Simulation summary

monoclinic Li2BrI(010) surface (Cm, #8), d_slab = 10.8 Å by r2SCAN+D3(BJ)-ATM → EA 1.7 eV
triclinic Ba6PtAs2 (P-1, #2), palladium on the platinum site, on 1 of 4 sublattice sites by hybrid DFT (HSE06) → ΔE_sub 0.6 eV
CrB-type manganese monoboride by PBEsol+SOC → density of states N(E) averaged over approximately E_F ± 0.2 eV 0.542 states/eV per atom, largest local magnetic moment (spin contribution) 1.830 μ_B, largest magnitude of the atomic orbital moment μ_L 0.014 μ_B
Zr4SnSe10, neutral vacancy on the selenium sublattice (site 1 of 5) in a sheet, 30-site supercell by DFT (r2SCAN) → thickness excluding van der Waals radii 3.685 angstrom, mean outward displacement of first-shell atoms from the defect site 0.498 angstrom, largest atomic shift in the host crystal 0.660 angstrom
monoclinic MgZn2Te3(010) surface (Cc, #9), d_slab = 6.6 Å by DFT (PBEsol) → theoretical direct band gap 2.052 eV
hexagonal YAu2Al3 (P6/mmm, #191) by DFT (r2SCAN) → a 5.492 angstrom, c 4.260 angstrom
Y2PtTe (R-3m), (11-20) surface, 10.2 Å film by hybrid DFT (HSE06) → theoretical bandgap 0.0 eV
rhombohedral tin carbide (SnC) (R-3m, #166), (11-20) facet, d_slab = 5.3 Å by DFT (LDA) (remark: doubtful: this method may have relaxed the cell to another structure than the given one) → workfunction 4.5 eV